Formula; System; Method; Remark; Ionization potential [eV]
Ga₂In₄S₃Se₃; two-dimensional (2D) nanosheet; RPBE; doubtful; 5.91